Simulation summary

Crystal & Space group & Case & Functional & Remark & Result \\
\hline
clean Ru(10$\bar{1}$0) surface after uptake of 2.2 I atoms/nm² & - & reaction I(g) → I(surface), 0.92 nm² cell & RPBE//r2SCAN+rVV10 & r2SCAN+rVV10 missed its lab check; r2SCAN+rVV10's magnetism here may be an artefact & mean reaction energy (from zero up to this coverage) -2.89 eV \\
TiAlN2 & I41/amd & S trapped at a vacancy of Ti, S next to 2 N, one Al atom moved from its own site to a site of Ti & r2SCAN & - & vibrational energy ħω of S in the fixed host (lowest of three modes) 47 meV; vibrational energy ħω of S in the fixed host (middle of three modes) 52 meV; vibrational energy ħω of S in the fixed host (highest of three modes) 61 meV \\
quartz-type germanium dioxide & - & substitutional Si on the Ge site adjacent to substitutional Al on the Ge site, charge 0, spin 1/2, about C1 symmetry, nucleus: O with 1 Al at 1.72 Å and 1 Ge at 1.72 Å, 2.68 Å from the atom with the most spin & HSE06 & HSE06, which gave the structure, may spread the hole too far & net p spin on the atom (in its PAW sphere) 0.103 electrons \\
Ge(001)-2×1 surface without adsorbates & - & band of the rock of CH3 bonded to Si (mixed with the wag of SiH2 bonded to C and Ge; 2 modes per cell) at the reacting site after the step SiH3CH3(g) → SiH2CH3* + H* (at the two atoms of one dimer (bare Ge and bare Ge)), 2.6 nm² cell & r2SCAN+rVV10 & the product may have lower forms & share of the named motion in the band 63 % \\
O vacancy near the interface of an amorphous Al$_{2}$O$_{3}$ layer on a WSe$_{2}$ monolayer & - & 2.1 Å into the amorphous Al2O3 from interface 2, at a site bonded to 3 Al & HSE06+D3(BJ) & one site in one model; a metastable level; not converged with the cell's size; a lower structure may be missing; this method missed its lab check; includes rebonding & vertical level above valence band of monolayer WSe2 (charge +2 to +1) 1.90 eV; relaxation energy after the vertical transition (charge +2 to +1) 1.26 eV; mass-weighted displacement ΔQ between the charge states (+2/+1) 9.2 amu^½ Å \\
reaction MoO2Cl2(g) + 10 SiH2Cl2(g) → MoSi2(s) + 5 SiHCl3(g) + SiCl2(g) + 2 SiO(g) + 5 H2(g) + 5 HCl(g) & - & - & ωB97M-V with measured sublimation enthalpies and rev-vdW-DF2's formation energy of the solid & this method missed its lab check & reaction enthalpy at 298 K 3.27 eV \\
indium gallium oxide (amorphous, 1 In per 1 Ga) & - & In atom (bonded to 6 O at 2.03 to 2.29 Å), defect-free, quenched sample 8 & r2SCAN with semicore states & such values missed their lab check, which had only other elements; a learned potential made the glass & quadrupole coupling C_Q of ¹¹⁵In -236 MHz \\
OsAl & Pm-3m & free-standing 0.64 nm thick (110) film, 3 atomic layers, 300 K, current along [001] & RPBE on rescaled r2SCAN geometries & not checked against measurements & ballistic conductance per width 10.3 G₀/nm; ballistic conductance per cross-sectional area 1.24 ×10¹⁵ S/m²; ratio to the bulk's ballistic conductance per area 1.00; ratio to the bulk's conductivity (at the same constant relaxation time) 0.584 \\
zinc blende GaN co-doped with 25% Be and 25% Hf on the cation sites & - & stress-free, one quasi-random Ga24Be12Hf12N48 cell & r2SCAN+rVV10 & - & effective coordination number of Ga 4.0; mean bond length of Ga 1.953 Å; effective coordination number of Hf 4.0; mean bond length of Hf 2.035 Å; effective coordination number of Be 3.8; mean bond length of Be 1.810 Å \\
ligand substitution reaction [Rh(NH$_{3}$)$_{2}$(H$_{2}$O)$_{4}$]³⁺ + NH$_{3}$ → [Rh(NH$_{3}$)$_{3}$(H$_{2}$O)$_{3}$]³⁺ + H$_{2}$O in water & - & - & r2SCAN-D4/SMD//B3LYP-D4 with no outer waters & the same calculation in ωB97M-V/SMD missed its lab check; the method's mean absolute error on like measurements is 10.1 log units & log10 of the binding constant at 25 °C 12.6 \\
indium gallium oxide (amorphous, 1 In per 5 Ga) & - & O atom (bonded to 2 Ga at 1.77 to 1.81 Å), defect-free, quenched sample 6 & LAK on r2SCAN geometries & such values missed their lab check; a learned potential made the glass & quadrupole coupling C_Q of ¹⁷O 4.77 MHz \\
α-cristobalite SiO2(101) with 4.9 single silanols per nm² & - & reaction O-H* + Nb(NtBu)(NEt2)3 → O-Nb(NtBu)(NEt2)2* + HNEt2 (first ligand exchange), 1.63 nm² cell & r2SCAN+rVV10 & - & highest occupied level of the slab (before the step, relative to vacuum) -8.31 eV; lowest unoccupied level of the slab (before the step, relative to vacuum) -1.60 eV; highest occupied level of the slab (after the step, with any gaseous product gone, relative to vacuum) -5.22 eV; lowest unoccupied level of the slab (after the step, with any gaseous product gone, relative to vacuum) -1.37 eV \\
NbAl3 & I4/mmm & N migration by the interstitial mechanism, in the slowest direction, along [001] & r2SCAN + harmonic transition-state theory & not checked against measurements & log10 of the diffusivity in m²/s (100 °C) -24.2; log10 of the diffusivity in m²/s (400 °C) -15.8; log10 of the diffusivity in m²/s (800 °C) -12.0; activation energy of diffusion (Arrhenius slope at 400 °C) 1.38 eV; log10 of the diffusion prefactor D0 in m²/s (400 °C) -5.5 \\
diamond (carbon) & - & substitutional S atom adjacent to a substitutional N atom, charge +2, spin 1/2, about C3v symmetry, nucleus: N with 3 C at 1.49 Å and 1 S at 1.98 Å, part of the defect and with the most spin & r2SCAN on HSE06 geometries & in a test radical the isotropic part was over 25% off the all-electron value & isotropic ¹⁴N hyperfine coupling a 106 MHz; axial ¹⁴N hyperfine coupling b (A∥ = a + 2b) 28.4 MHz \\
zircon-type hafnium silicate & - & substitutional Ge on the Hf site, net spin 1 μB at charge -1 and 0 μB at charge -2 & r2SCAN & one charge is never the lowest (negative U); such energies were too low in their lab check & vertical emission energy if radiative (electron capture at charge -1) 1.40 eV; vertical photoionization energy (electron release from charge -2) 4.01 eV; vertical emission energy if radiative (hole capture at charge -2) 1.98 eV; vertical photoionization energy (hole release from charge -1) 4.59 eV \\
gallium zinc oxide (amorphous, 1 Ga per 1 Zn) & - & O atom (bonded to 1 Ga and 2 Zn; to 2 Ga and 2 Zn without the defect; 3.27 Å from the defect) at an O vacancy holding one H (charge +1; as H on metal; the missing O was bonded to 1 Ga and 2 Zn; nearest metals Ga at 1.7 Å, Zn at 2.0 Å, Zn at 2.2 Å, Zn at 2.9 Å and Zn at 3.8 Å) & r2SCAN & such values missed their lab check; a learned potential made the glass & quadrupole coupling C_Q of ¹⁷O 3.00 MHz; field-gradient asymmetry η 0.89 \\
SiO$_{2}$-on-silicon system with (001) substrate orientation & - & O atom (bonded to 2 Si at 1.60 to 1.63 Å with an angle of 158°; 3.5 Å from the defect's centre; 1.0 Å into the Si from the interface) at a Si dangling bond (backed by three Si, a model of the Pb1 centre) with added O (charge 0; spin moment 1 μB; 0.6 Å into the Si from the interface) in a stack & HSE06 ΔSCF & atoms' shifts narrowly missed their lab check; one small model of the interface; the mean of any spin-split line; the defect has rebonded away from its first site; includes this model's interface dipole & core-level O 1s binding-energy shift (relative to the mean line inside the amorphous SiO2 without the defect) -1.51 eV \\
corundum (alumina) & - & substitutional Re on the Al site, net spin 1 μB at charge +3 and 2 μB at charge +2 & HSE06 & such values missed their lab check & relaxation energy (charge +3, from the geometry of charge +2) 1.11 eV; Huang Rhys factor (charge +3, from the geometry of charge +2) 14; effective phonon energy (charge +3, along the +3/+2 configuration coordinate) 71 meV; relaxation energy (charge +2, from the geometry of charge +3) 1.15 eV; Huang Rhys factor (charge +2, from the geometry of charge +3) 14; effective phonon energy (charge +2, along the +3/+2 configuration coordinate) 71 meV \\
4H-silicon carbide & - & substitutional Cd on the Si site, 4H polytype, hexagonal (h) Si site, charge +1, 3 unpaired electrons, no free-carrier scattering, 1e20 defects/cm³, averaged over directions & PBEsol (partly with r2SCAN force constants) + T-matrix and Boltzmann transport & the same calculation in r2SCAN missed its lab check on dopants that give free carriers; the defect's scattering is probably a little low; leaves out scattering by the defect's spin or reorientation; from a small supercell, whose images affect the defect strongly; sensitive to a small gap between the defect's levels & reduction of the lattice thermal conductivity at 300 K 66 %; added thermal resistivity at 300 K 4.5 m K/kW \\
Si(111), with one H on each top Si atom & - & etch step (*Si)2SiI2 + I(g) → (*Si)SiI3 + *Si• (I• breaking the Si-Si back bond; once the site has reacted with 1 HI), 1.15 nm² cell & rev-vdW-DF2//r2SCAN+rVV10 & r2SCAN+rVV10 missed its lab check on barriers; a barrierless path may exist; a lower path may exist; its electronic state is in doubt; semilocal DFT tends to lower or remove radicals' barriers; the path was followed in a higher electronic state; without the halogen atom's spin-orbit coupling & transition-state energy (relative to the separated reactants) -0.16 eV \\
Nb$_{3}$Al (triniobium aluminide) & Pm$\bar{3}$n & freestanding [111]-oriented nanowire, 0.77 nm in diameter,, 24 atoms per repeat, as Al6Nb18 & r2SCAN & magnetic here, unlike the bulk, perhaps spuriously & mean change in bond length on relaxing from the ideal cut -3.2 %; largest distance between nuclei across the wire 6.6 Å \\
step MoO$_{2}$Br$_{2}$* + Si* → MoO$_{2}$Br* + SiBr* on Si-terminated Mo$_{3}$Si(110) at a pre-existing Si coverage of 8.9 per nm² & - & 1.35 nm² cell & harmonic transition-state theory on rev-vdW-DF2 & this method missed its lab check on clean surfaces' barriers; the surface itself rearranges; only an estimate, as no saddle converged; may be too fast, as any rise to the separated fragments isn't counted & log10 of the forward rate constant in s⁻¹ (200 °C, per site at unit coverages) 10.1; log10 of the forward rate constant in s⁻¹ (300 °C, per site at unit coverages) 10.5; log10 of the forward rate constant in s⁻¹ (400 °C, per site at unit coverages) 10.8 \\
wurtzite AlN & P63mc & Be on Al's site next to a vacancy of N, net spin 1 μB at charge +1 and 0 μB at charge 0 & r2SCAN & this method missed its lab check & transition level above valence band (+1/0) 1.24 eV; transition level below conduction band (+1/0) 3.67 eV \\
additional C atom in a-TaC & - & in one cell, at the highest saddle of the easiest endless path, with nearby atoms C 1.46, Ta 2.01, Ta 2.04, Ta 2.11 Å away, without zero-point energy & PBEsol on rescaled r2SCAN geometries & not checked against measurements; the glass itself settled at a site, which makes this unsure; a cell of the glass isn't fully settled; the settled glass's own saddles weren't calculated, which makes the barrier unsure; a most stable site has a host atom moved to another place, and a lower one may have been missed; the chain of hops may not join up in DFT; exchange with the host's own atoms wasn't searched, and may be easier; for H in metallic glasses such barriers are mostly above the measured ones; a learned potential made the glass & activation energy of diffusion 3.68 eV \\